Calculated properties

Calculations on GaMe3 adsorbed on bare TiN(111), ending in Ti (undissociated, 1.08 molecules/nm²) with rev-vdW-DF2 (remark: at best metastable, as a reacted form is lower in r2SCAN+rVV10) yield a shortest Ga_ads–Ti_surf bond distance of 2.68 angstrom.